Compound & Case & Functional & Remark & a-axis lattice constant [Å] \\
\hline
Sr-Zr codoped zincblende GaN with 4.17% and 4.17% of the cations replaced, respectively & fully relaxed, single Ga44Sr2Zr2N48 SQS & DFT-PBEsol & not checked against measurements & 4.558 \\